DFT results

We ran r2SCAN+D3(BJ) on monoclinic Ti2VS4Te2 [C2/m] and found that its mean distance from Ti to its 3 nearest neighbours is 2.320 Å.